GeSb2Se2Te2, neutral antimony-on-germanium antisite (SbGe) in a sheet, cell size N_atoms = 28 by LDA (remark: doubtful) => electron work function 4.2 eV
Au3K2 (No. 71), (100) surface, 9.7-Å-thick slab by GGA-PBEsol (remark: doubtful) => electron work function 2.9 eV
PdSi2Ti (No. 26), (110) surface, 8.8-Å-thick slab by GGA-PBEsol => electron work function 4.5 eV
CuAu-type NiPt, (110) surface, 5.7-Å-thick slab by GGA-PBEsol => electron work function 5.4 eV
TiSi2-type Ge2Ti, (001) surface, 8.8-Å-thick slab by GGA-PBE => electron work function 3.9 eV
HfTiRuCu (P4mm), (110) surface, 8.8 Å film by GGA-PBEsol => electron work function 4.2 eV
ClNZn2 (No. 160), ultrathin sheet, 2L by PBEsol+D3(BJ) (remark: doubtful: the k-mesh, or the interpolation on it, may be too coarse) => electron work function 3.8 eV
B2 AlRu, (110) surface, 10.5-Å-thick slab by GGA-PBE => electron work function 4.7 eV
Si2TiZr (No. 31), (100) surface, 5.6-Å-thick slab by LDA => electron work function 4.1 eV
marcasite-type CrSb2, (010) surface, 10.3-Å-thick slab by GGA-PBEsol (remark: not the ground state) => electron work function 4.6 eV
IIn2Sb, selenium dopant on an iodine site (SeI) in a sheet, dopant: Se, 25% by r²SCAN (remark: doubtful) => electron work function 4.7 eV
MoP2 (No. 12), (100) surface, 7.4-Å-thick slab by GGA-PBEsol => electron work function 4.7 eV